Compound & System & Method & Remark & Mean Bader charge of the Si bonded to it (before the kick) [e] \\
\hline
initially clean Si(100)-p(2×2) (asymmetric dimers) with 3.4 HF/nm² added & recoil ejection of H from the surface, H bonded to 1 surface Si atom and 0.08 Å lower than the highest atom, initial velocity along the outward normal, 1.18 nm² supercell, T = 0 K & r2SCAN & Bader's method divides the host's own bonds unreliably & 0.61 \\
free-OH-terminated a-SiO₂, reconstructed, then dosed with HF at 5.5 nm⁻² & recoil ejection of OSiF2(OH) from the surface, center-of-mass impulse on OSiF₂(OH) along the outward normal, with its O atom 2.54 Å below the highest atom and 1 O-Si bond to the substrate, cell area 1.45 nm², T = 0 K & r2SCAN & a learned potential made the glass & 3.24 \\